* tetragonal perovskite SrTaNO2: PBE average volume per atom 13.2 Å³/atom
* ferroelectric LiTaO3 in R3c, -1.2% biaxial strain in the (0001) plane: PBE strain along the (0001) plane normal 0.740 %